compound & symmetry & system & method & remark & result & lab value \\
\hline
PtAl2SnO6 & R3 & - & r2SCAN meta-GGA & - & cell volume per atom 10.4 Å^3/atom & - \\
RuF2Br2 & Cmmm & - & rVV10 & not the ground state & frequency of the lowest Γ-point optical mode (negative values denote imaginary frequencies) 67.26 cm^-1 & - \\
HfZr$_3$Pb$_2$As$_2$ & P3m1 & - & mBEEF & - & DOS within ~0.4 eV of E$_F$ 0.665 states/eV per atom & - \\
cadmium monosulfide (CdS) & P3m1 & - & r2SCAN+rVV10 & - & direction-averaged hole mass m$_h$ (harmonic mean) 0.368 m0 & CdS (phase not stated): hole mass = 0.81 m_e (1.7 K, cyclotron resonance) \\
Zr$_6$O$_3$N & R$\bar{3}$ & - & GGA-PBEsol & - & calculated bandgap energy 0.00 eV & - \\
Zr$_4$Ti$_4$CdAg$_3$ & I4mm & - & r2SCAN+SOC & - & cell volume per atom 19.4 Å^3/atom & - \\
CsTlTaCl6 & P3m1 & +1.5% biaxial strain in the (0001) plane & r2SCAN meta-GGA & - & unit-cell parameter a 7.216 Å; unit cell dimension c 5.954 Å; ρ 4.521 g/cm³; mean nearest-neighbour distance 2.634 Å; minimum distance from Tl to its nearest neighbors 3.230 Å; longest Tl–X distance (X = first-shell neighbor) 3.624 Å & - \\
Ti$_2$Cd$_3$ & Fdd2 & - & r2SCAN meta-GGA & - & DOS within ~0.2 eV of E$_F$ 0.649 states/eV per atom; degree of spin polarisation around E$_F$ -7.69 %; maximum site-projected spin moment 1.050 μB & - \\
Zr6SiSb2 & P-62m & - & DFT-LDA & - & DOS within ~0.2 eV of E$_F$ 0.466 states/eV per atom & - \\
FeS2I & C2/m & +4.5% biaxial strain in the (001) plane, other dimensions held & GAM & - & DOS within ~0.4 eV of E$_F$ 1.025 states/eV per atom; maximum site-projected spin moment 2.663 μB & - \\
Nb$_7$Ni & R$\bar{3}$m & - & GGA-PBEsol & - & compression modulus 185 GPa & - \\
BaLiSi & P6$_3$/mmc & - & r2SCAN meta-GGA & doubtful: it relaxed to a cell whose proportions differ from the given one's by over 8% & frequency of the lowest Γ-point optical mode (negative values denote imaginary frequencies) 61.28 cm^-1 & - \\